First-principles data

r²SCAN+rVV10 run on Ti(0001) (clean surface), surface Ti atom (bonded to H and 9 Ti, and to S of the adsorbate; 0.1 Å below the adsorbate-free surface's top heavy atom) beside reacted EtSH (split into C2H5S (on Ti) and H (on Ti)), adsorption density 0.84 nm⁻² (remark: other products may be lower) finished: bond length Ti-H = 1.93 Å, shortest bond length Ti-Ti = 2.72 Å, longest bond length Ti-Ti = 3.39 Å, bond length Ti-S (to the adsorbate) = 2.37 Å